DFT results

An interstitial zirconium atom in diamond cubic silicon (charge +2, spin 1, about C3v symmetry, nucleus: Si with 4 Si at 2.35 to 2.36 Å, 5.97 Å from the atom with the most spin, mean of 3 alike) was studied in r2SCAN on HSE06 geometries, where its integrated spin magnetization in the atom's Voronoi volume equals 0.006 electrons.

Within r2SCAN on HSE06 geometries, the fluorine–aluminum complex (F_i–Al_Hf) in baddeleyite-type hafnium dioxide (charge -1, spin 1/2, about C1 symmetry, nucleus: Hf with 7 O at 2.08 to 2.28 Å and 1 F at 2.12 Å, 2.19 Å from the atom with the most spin) (remark: this charge is never the stable one) is found to have an integrated spin magnetization in the atom's Voronoi volume of -0.012 electrons.

Within r2SCAN on HSE06 geometries, Cu on Si's site in 4H-SiC (space group P63mc) (4H polytype, charge 0, spin 3/2, on the hexagonal site of Si, about C3v symmetry, nucleus: C with 3 Si at 1.86 Å and 1 Cu at 2.02 Å, 2.02 Å from the atom with the most spin) is found to have an integrated spin magnetization in the atom's Voronoi volume of 0.370 electrons.

The fluorine–aluminum complex (F_i–Al_Si) in alpha-quartz silicon dioxide (space group #154) (charge +1, spin 1/2, about C1 symmetry, nucleus: Si with 4 O at 1.60 to 1.62 Å, 3.63 Å from the atom with the most spin) was studied in PBEsol on HSE06 geometries (remark: a lower, rearranged state exists; HSE06, which gave the structure, may spread the hole too far), where its integrated spin magnetization in the atom's Voronoi volume equals -0.002 electrons.